Calculated properties

Crystal, Case, Method, Remark, Result
AlCl3 adsorbed on α-cristobalite SiO2(101) with 4.9 single silanols per nm², "coverage 0.61 per nm², intact", r²SCAN+rVV10, -, slab deformation energy 0.46 eV; E_def(adsorbate) 0.42 eV; adsorbate-surface interaction energy E_int at the adsorbed geometry -2.60 eV; E_c^nl contribution to E_ads -0.24 eV; change in zero-point energy upon adsorption 0.03 eV; highest-frequency harmonic mode of the adsorbate 574 1/cm
NH₂(ads) on surface-fluorinated wurtzite-structure ZnO(10-10) with 11.9 F per 100 Å², "coverage 0.75 per nm², intact", r²SCAN+rVV10, "the gap nearly closes, so it's sensitive to the cell and method; the surface is metastable, as it has a lower form; a bond of the surface opens", slab deformation energy 2.58 eV; E_def(adsorbate) 0.01 eV; adsorbate-surface interaction energy E_int at the adsorbed geometry -3.73 eV; E_c^nl contribution to E_ads -0.21 eV; change in zero-point energy upon adsorption 0.22 eV; highest-frequency harmonic mode of the adsorbate 3508 1/cm
"NH2 adsorbed on bare Si(100), with buckled dimers (p(2×2))", "coverage 0.85 per nm², intact", r²SCAN+rVV10, -, slab deformation energy 0.52 eV; E_def(adsorbate) 0.06 eV; adsorbate-surface interaction energy E_int at the adsorbed geometry -4.31 eV; E_c^nl contribution to E_ads -0.09 eV; change in zero-point energy upon adsorption 0.17 eV; highest-frequency harmonic mode of the adsorbate 3634 1/cm
SiHMe3 adsorbed on bare InP(110), "coverage 0.68 per nm², intact", r²SCAN+rVV10, -, slab deformation energy 0.04 eV; E_def(adsorbate) 0.05 eV; adsorbate-surface interaction energy E_int at the adsorbed geometry -0.78 eV; E_c^nl contribution to E_ads -0.28 eV
"H₂S(ads) on a-Ta₂O₅, OH site density 4.7 /nm²", "coverage 0.79 per nm², intact", r²SCAN+rVV10, "one small patch, and a learned potential made the glass; the surface is metastable, as it has a lower form", slab deformation energy 0.16 eV; E_def(adsorbate) 0.00 eV; adsorbate-surface interaction energy E_int at the adsorbed geometry -0.77 eV; E_c^nl contribution to E_ads -0.18 eV; change in zero-point energy upon adsorption 0.08 eV; highest-frequency harmonic mode of the adsorbate 2671 1/cm
clean alpha-phase MoO₃(010) substrate after OH adsorption, "coverage 0.77 per nm², intact", r²SCAN+rVV10, -, slab deformation energy 0.02 eV; E_def(adsorbate) 0.00 eV; adsorbate-surface interaction energy E_int at the adsorbed geometry -0.32 eV; E_c^nl contribution to E_ads -0.11 eV; change in zero-point energy upon adsorption 0.04 eV; highest-frequency harmonic mode of the adsorbate 3695 1/cm
"AsH₃/fluorinated β-Ga₂O₃(010) (F_t 2.9 nm⁻², F_br 8.7 nm⁻²)", "coverage 0.73 per nm², intact", r²SCAN+rVV10, "the surface is metastable, as it has a lower form; a bond of the surface opens", slab deformation energy 0.70 eV; E_def(adsorbate) 0.24 eV; adsorbate-surface interaction energy E_int at the adsorbed geometry -2.16 eV; E_c^nl contribution to E_ads -0.17 eV; change in zero-point energy upon adsorption 0.11 eV; highest-frequency harmonic mode of the adsorbate 2350 1/cm
"CO adsorbed on TiN(111), with a full layer of O in the places of the next N, and H on one O in three", "coverage 1.08 per nm², intact", r²SCAN+rVV10, an idealized termination, slab deformation energy 0.01 eV; E_def(adsorbate) 0.00 eV; adsorbate-surface interaction energy E_int at the adsorbed geometry -0.28 eV; E_c^nl contribution to E_ads -0.11 eV; change in zero-point energy upon adsorption 0.03 eV; highest-frequency harmonic mode of the adsorbate 2185 1/cm
"SiH2(NEt2)2 adsorbed on fluorinated α-Al2O3(0001), with 15.3 bridging F per nm²", "coverage 0.73 per nm², intact", r²SCAN+rVV10, -, slab deformation energy 0.00 eV; E_def(adsorbate) 0.01 eV; adsorbate-surface interaction energy E_int at the adsorbed geometry -0.55 eV; E_c^nl contribution to E_ads -0.46 eV
"C₂H₄ adsorbate on the (110) face of fluorinated rutile TiO₂, 5.2 terminal F/nm² and 5.2 bridging F/nm²", "coverage 0.87 per nm², intact", r²SCAN+rVV10, "the surface is metastable, as it has a lower form", slab deformation energy 0.01 eV; E_def(adsorbate) 0.00 eV; adsorbate-surface interaction energy E_int at the adsorbed geometry -0.24 eV; E_c^nl contribution to E_ads -0.14 eV; change in zero-point energy upon adsorption 0.02 eV; highest-frequency harmonic mode of the adsorbate 3221 1/cm
HBr adsorbed on bare bixbyite-structured Y₂O₃(111), "coverage 0.52 per nm², intact", r²SCAN+rVV10, "at best metastable, as a reacted form is lower in r2SCAN+rVV10", slab deformation energy 0.02 eV; E_def(adsorbate) 0.00 eV; adsorbate-surface interaction energy E_int at the adsorbed geometry -0.54 eV; E_c^nl contribution to E_ads -0.16 eV; change in zero-point energy upon adsorption 0.04 eV; highest-frequency harmonic mode of the adsorbate 2525 1/cm
atomic sulfur on the bare Ru(0001) surface, coverage 0.99 per nm², r²SCAN+rVV10, -, slab deformation energy 0.21 eV; adsorbate-surface interaction energy E_int at the adsorbed geometry -6.24 eV; E_c^nl contribution to E_ads -0.21 eV; change in zero-point energy upon adsorption 0.05 eV; highest-frequency harmonic mode of the adsorbate 374 1/cm